Calculated properties

Formula  Theory  c<sub>33</sub> [GPa]  c<sub>44</sub> [GPa]  c<sub>66</sub> [GPa]  lab value
NaCl-type YbP  rev-vdW-DF2  181  25.3  25.3  C44 = 62 GPa (NaCl structure, single crystal, Brillouin scattering)